DFT results

Q: What does GLLB-SC give for Zn2Cl3Br (P3m1)?
A: The electron effective mass m* is 0.40 m0.